First-principles data

With rMS-RPBEl, we obtain for the (0001) surface of Mg4Ca3 [P6_3/m] (8.2 Å film) a work function of 3.17 eV.
Calculations on the (110) surface of ordered InAs0.4Sb0.6 [C2/m] (7.8 Å film) with DFT (LDA) yield a work function of 4.45 eV.
Calculations on the (110) surface of CoFe [Pm-3m] (7.9 Å film) with DFT (LDA) yield a work function of 5.25 eV.
With DFT-HSE06, we obtain for the (110) surface of Ga5Mg [C2/m] (14.7 Å film) a work function of 4.25 eV.
With DFT (LDA), we obtain for the (100) surface of NiLaSiN [P4/nmm] (3.8 Å film) a work function of 3.09 eV.
With DFT-r2SCAN, we obtain for the (100) surface of GaNi2Y2 [Immm] (4.1 Å film) a work function of 3.33 eV.
With mBEEF, we obtain for the (110) surface of ScCoPdAl [F-43m] (4.3 Å film) (remark: doubtful) a work function of 3.66 eV.
Calculations on the (110) surface of Pd3NiCu2 [P4/mmm] (8.3 Å film) with DFT (LDA) yield a work function of 5.38 eV.